Within r2SCAN+D3(BJ)-ATM, Au2Ba8P(010) surface (space group C2/m) (film 9.9 angstroms in thickness) is found to have an average DOS within approximately ±0.2 eV of the Fermi level of 1.067 states/eV per atom.
Within r²SCAN, PtCoLa2Ge4(010) surface (space group Amm2) (film 4.3 angstroms in thickness) is found to have a ⟨dNN⟩ of 2.601 angstrom, a slab thickness d between the centres of the outermost atoms of 3.498 angstrom and a shortest nearest-neighbor distance of 2.404 angstrom.
Ga3FeMg2(10-10) surface (space group P63/mmc) (film 9.0 angstroms in thickness) was studied in HSE, where its average DOS within approximately ±0.2 eV of the Fermi level equals 0.209 states/eV per atom, its spin polarization ratio near the Fermi energy equals 27.07 % and its maximum atom-resolved spin moment equals 2.863 μ_B.
Within OFR2, Nb substituting for Ti (6-fold site) in Ti2Co (space group Fd-3m) (1 in 16) is found to have an average DOS within approximately ±0.4 eV of the Fermi level of 1.151 states/eV per atom.